{"formula": "Mn3SnC", "sg": "No. 221", "case": "(111)-plane biaxial strain: +1.2%", "xc": "MACE-MPA-0 (machine-learned potential)", "energy relative to the unstrained cell [meV/atom]": 2.051, "mean in-plane stress, positive in tension [GPa]": 2.155}
{"formula": "Pt3Ni3GeSi2", "sg": "No. 119", "case": "(001)-plane biaxial strain: +1.5%", "xc": "PET-OMat-S (machine-learned potential)", "energy relative to the unstrained cell [meV/atom]": 3.090, "mean in-plane stress, positive in tension [GPa]": 2.136}
{"formula": "W3MoS8", "sg": "No. 44", "case": "-4.5% uniaxial deformation along [100]", "xc": "GFN1-xTB (tight binding)", "energy relative to the unstrained cell [meV/atom]": 22.74, "uniaxial stress, positive in tension [GPa]": -10.04}
{"formula": "CuPt-ordered Ga2PAs", "case": "+2% uniaxial deformation along [11-20]", "xc": "PET-OMAD-S (machine-learned potential)", "energy relative to the unstrained cell [meV/atom]": 2.613, "uniaxial stress, positive in tension [GPa]": 1.972}
{"formula": "CuPt-ordered In2PAs", "case": "(0001)-plane biaxial strain: +1%", "xc": "DFT-PBEsol", "energy relative to the unstrained cell [meV/atom]": 1.731, "mean in-plane stress, positive in tension [GPa]": 1.216}
{"formula": "tetragonal BaO2", "case": "ε_biax = +2% in the (110) plane, all other strains zero", "xc": "vdW-DF-cx", "energy relative to the unstrained cell [meV/atom]": 6.947, "mean in-plane stress, positive in tension [GPa]": 3.160}
{"formula": "Ta2NiS5", "sg": "No. 63", "case": "ε_biax = +1% in the (010) plane, all other strains zero", "xc": "DFT (LDA)", "energy relative to the unstrained cell [meV/atom]": 2.457, "mean in-plane stress, positive in tension [GPa]": 2.139}
{"formula": "La2ScAlO6", "sg": "I4/m", "case": "+2% uniaxial strain along [100]", "xc": "MACE-MPA-0 (machine-learned potential)", "energy relative to the unstrained cell [meV/atom]": 3.285, "uniaxial stress, positive in tension [GPa]": 4.280}
{"formula": "monoclinic WO3", "sg": "No. 14", "case": "ε_biax = +1.6% in the (001) plane, all other strains zero", "xc": "PET-OMat-S (machine-learned potential)", "remark": "doubtful", "energy relative to the unstrained cell [meV/atom]": 9.844, "mean in-plane stress, positive in tension [GPa]": 5.964}
{"formula": "WGe2", "sg": "No. 139", "case": "(100)-plane biaxial strain: +0.5%", "xc": "CHGNet 0.3.0 (machine-learned potential)", "energy relative to the unstrained cell [meV/atom]": 0.429, "mean in-plane stress, positive in tension [GPa]": 0.859}
{"formula": "C15 TaV2", "case": "ε_biax = -4.5% in the (001) plane, all other strains zero", "xc": "SevenNet-0 (machine-learned potential)", "energy relative to the unstrained cell [meV/atom]": 95.92, "mean in-plane stress, positive in tension [GPa]": -24.42}
{"formula": "Ni3Al2Sb2", "sg": "No. 8", "case": "[001], [010] shear strain component = +3.6%", "xc": "MACE-MPA-0 (machine-learned potential)", "energy relative to the unstrained cell [meV/atom]": 3.912, "shear stress [GPa]": 2.140}
{"formula": "Hf3Si3N8", "sg": "No. 146", "case": "+1% uniaxial deformation along [1-100]", "xc": "CHGNet 0.3.0 (machine-learned potential)", "energy relative to the unstrained cell [meV/atom]": 0.712, "uniaxial stress, positive in tension [GPa]": 1.608}
{"formula": "In2Ga2Se3Te", "sg": "P3m1", "case": "-1.6% biaxial strain in the (0001) plane", "xc": "r2SCAN+D3(BJ)", "energy relative to the unstrained cell [meV/atom]": 4.625, "mean in-plane stress, positive in tension [GPa]": -1.605}
{"formula": "Li2VSe2", "sg": "P-4m2", "case": "+4.5% shear strain between [001] and [100]", "xc": "SevenNet-l3i5 (machine-learned potential)", "energy relative to the unstrained cell [meV/atom]": 1.697, "shear stress [GPa]": 0.578}
{"formula": "Ge3Si3N8", "sg": "No. 5", "case": "+2.4% uniaxial deformation along [001]", "xc": "PET-OMat-S+D3(BJ) (machine-learned potential)", "energy relative to the unstrained cell [meV/atom]": 3.870, "uniaxial stress, positive in tension [GPa]": 4.912}
{"formula": "Cu6TaNbTe8", "sg": "No. 111", "case": "(110)-plane biaxial strain: -1.6%", "xc": "PET-MAD-S 1.6 (machine-learned potential)", "energy relative to the unstrained cell [meV/atom]": 2.727, "mean in-plane stress, positive in tension [GPa]": -1.077}
{"formula": "SiGe", "sg": "Pmma", "case": "+1% biaxial strain in the (001) plane", "xc": "DFT-PBEsol", "energy relative to the unstrained cell [meV/atom]": 1.964, "mean in-plane stress, positive in tension [GPa]": 1.445}
{"formula": "Co6ZnGeC2", "sg": "No. 123", "case": "(001)-plane biaxial strain: -1.6%", "xc": "PET-OMAD-S (machine-learned potential)", "energy relative to the unstrained cell [meV/atom]": 7.913, "mean in-plane stress, positive in tension [GPa]": -8.029}
{"formula": "CrSe2", "sg": "P63/mmc", "case": "+2% biaxial strain in the (0001) plane", "xc": "rVV10", "energy relative to the unstrained cell [meV/atom]": 8.434, "mean in-plane stress, positive in tension [GPa]": 3.558}
{"formula": "Bi2S3", "case": "free-standing 2D crystal, +1.2% in-plane biaxial strain", "xc": "DFT-PBE", "energy relative to the unstrained cell [meV/atom]": 2.103, "mean in-plane stress, positive in tension [N/m]": 1.090}
{"formula": "Mg3Zn2O5", "sg": "No. 12", "case": "(001)-plane biaxial strain: -0.8%", "xc": "PET-OMAD-S (machine-learned potential)", "energy relative to the unstrained cell [meV/atom]": 1.328, "mean in-plane stress, positive in tension [GPa]": -2.763}
{"formula": "ReBiO4", "sg": "Cmcm", "case": "-1% uniaxial strain along [001]", "xc": "PET-MAD-S 1.6 (machine-learned potential)", "energy relative to the unstrained cell [meV/atom]": 0.737, "uniaxial stress, positive in tension [GPa]": -1.810}
{"formula": "ScInN2", "sg": "No. 166", "case": "(0001)-plane biaxial strain: +0.8%", "xc": "PET-OMat-S+D3(BJ) (machine-learned potential)", "energy relative to the unstrained cell [meV/atom]": 1.902, "mean in-plane stress, positive in tension [GPa]": 3.152}